Simulation summary

ZnIr2Ni (space group C2/m, no. 12)
functional: r2SCAN
imaginary part of the interband dielectric function at 3 eV: 15
imaginary part of the interband dielectric function at 5 eV: 6.4

Fe2NiIr (space group Cmmm)
functional: r2SCAN
imaginary part of the interband dielectric function at 3 eV: 22
imaginary part of the interband dielectric function at 5 eV: 6.2

ScMn2O6 (space group P-31m, no. 162)
functional: r2SCAN+U
imaginary part of the interband dielectric function at 0.5 eV: 13
imaginary part of the interband dielectric function at 0.75 eV: 13
imaginary part of the interband dielectric function at 1 eV: 3.7
imaginary part of the interband dielectric function at 1.25 eV: 1.6
imaginary part of the interband dielectric function at 1.5 eV: 2.5
imaginary part of the interband dielectric function at 2 eV: 1.2

ZnSc2B2 (space group Cmmm, no. 65)
functional: r2SCAN
imaginary part of the interband dielectric function at 3 eV: 12
imaginary part of the interband dielectric function at 5 eV: 8.3